Simulation summary

r2SCAN molecular dynamics run on N2 O1 Si2, recoiling N atom, Si2N2O-type structure (a > b > c), 3 Si neighbours, 200 atoms, 0 K, knock-on launched ≈3° from [-100], 76° off the nearest bonded-neighbour direction, 0.2 Å impact parameter with the N atom 3.9 Å ahead (remark: this method missed its lab check in oxides) finished: threshold displacement energy (for any lasting damage) = 18.0 eV, threshold displacement energy (for a Frenkel pair, not necessarily of the struck atom) = 18.0 eV
r2SCAN molecular dynamics run on Hf1 O2, recoiling Hf atom, baddeleyite, monoclinic angle β = 99°, a < b < c, 7 O nearest neighbours, 192-atom box at 0 K, PKA ~3° off the line of a bond, moving toward that neighbour, 3° off the direction to a bonded neighbour, 112° from c, path passing 0.2 Å from the O atom 2.0 Å in front (remark: this method missed its lab check in oxides) finished: threshold displacement energy (for any lasting damage) = 49.1 eV, threshold displacement energy (for a Frenkel pair, not necessarily of the struck atom) = 49.1 eV